Formula  Case  Theory  Remark  Result
Lu-doped wurtzite GaN with Lu on 16.7% of cation sites  (0001) growth plane, -2% biaxial strain, one quasi-random Ga40Lu8N48 simulation cell, free of domain walls  r2SCAN+rVV10  this method missed its lab check  d33,f (clamped film, out-of-plane) 2.40 pm/V
glassy Nb2O5  one H2 molecule  r2SCAN on r2SCAN+rVV10 geometries  not checked against measurements; a learned potential made the glass  energy barrier for permeation from the gas phase to the highest saddle point on the most favourable path through the glass, median across 5 simulation cells 0.81 eV; overall diffusion barrier along the optimal minimum-energy path (MEP) through the glass, referenced to the lowest-energy site (5-cell median) 0.86 eV
second transition state in the aqueous cleavage of the Si-Si bond of SiH2-SiH2 in the ring SiH2(SiH2)3 (a cluster model of amorphous silicon) by HF  3 further explicit waters, etchant at 1 mol/L, associative path; at this point: Si-Si breaks  ωB97M-V/SMD//B3LYP-D4  -  Si-Si Wiberg bond order (bond to the leaving group) 0.66; IAO partial charge of the central Si 0.57 e; leaving-silicon IAO charge -0.08 e
H loss from CH3NCH2* to give CH3NCH* and H* on the N-terminated (10-11) facet of epsilon-TaN  -  harmonic transition-state theory on optB88-vdW//rev-vdW-DF2  the same calculation in rev-vdW-DF2 missed its lab check on barriers  log10 of the forward rate coefficient in s⁻¹ at 200 °C 8.9; log10 of the forward rate coefficient in s⁻¹ at 300 °C 9.6; log10 of the forward rate coefficient in s⁻¹ at 400 °C 10.1; common logarithm of the rate constant of the back reaction in s⁻¹ per site, at 300 °C and unit coverages 2.6; log10 of the fraction of gas-phase collisions with the surface that lead to reaction at 300 °C 0.0